DFT results

double perovskite Sr2MgWO6 (space group I4/m), neutral W-on-Mg antisite defect (WMg), 40-atom cell, chemical potentials of the pure elements by r²SCAN+D3(BJ)-ATM (remark: doubtful) → E_f 4.52 eV
MoO3-II (space group P21/m), neutral Mo vacancy (VMo), 32-atom supercell, O-rich conditions by r²SCAN+rVV10 → E_f 3.15 eV
CdHgSSe (space group R3m), neutral H at an interstitial site (H(i)), 28-atom cell, chemical potentials of the pure elements by PET-MAD-S 1.6 (machine-learned potential) → E_f 0.58 eV
Si2CGe (space group P3m1), neutral H at an interstitial site (H(i)), 32-atom cell, chemical potentials of the pure elements by PET-MAD-S 1.6 (machine-learned potential) → E_f 1.09 eV
smithsonite (ZnCO3) (space group R-3c), neutral Zn vacancy (VZn), 40-atom cell, chemical potentials of the pure elements by r²SCAN → E_f 6.25 eV
BaHfO2S (space group P4mm), neutral Hf vacancy (VHf), 30-atom cell, chemical potentials of the pure elements by r²SCAN (remark: doubtful: it includes the strain energy of another functional's geometry) → E_f 15.49 eV
Zr2AlN (space group P63/mmc), neutral Al vacancy, 32-atom cell, from the pure elements by GGA-PBEsol → E_f 3.09 eV
W2MoSi6 (space group C222), neutral Si-on-Mo antisite defect (SiMo), 36-atom cell, chemical potentials of the pure elements by GGA-PBE → E_f 4.66 eV
ordered Sc0.75Al0.25N (space group I4/mmm), neutral Sc-on-Al antisite defect (ScAl), 32-atom cell, chemical potentials of the pure elements by r²SCAN → E_f -2.32 eV
CdZn5O6 (space group P3m1), neutral Li at an interstitial site (Li(i)), 36-atom cell, chemical potentials of the pure elements by GGA-PBE → E_f -0.46 eV
MoRe3S4Te4 (space group R3m), neutral interstitial Re (Re(i)), 48-atom cell, chemical potentials of the pure elements by r²SCAN → E_f 3.62 eV
2H-MoS2 (space group P63/mmc), neutral Mo vacancy, 24-atom cell, S-rich by LDA (remark: doubtful: it includes the strain energy of another functional's geometry) → E_f 3.35 eV